First-principles data

Hf0.5Zr0.5O2 (polar orthorhombic, No. 29) doped with La on 6.25% of cation sites and Cl on 3.12% of anion sites, fully relaxed Hf15Zr15La2O62Cl2 supercell, one special quasi-random structure; r2SCAN+rVV10; Z*(La), mean 4.31 e; Z*(Hf), mean 5.23 e; Z*(Zr), mean 5.28 e; Z*(O), mean -2.65 e; Z*(Cl), mean -1.17 e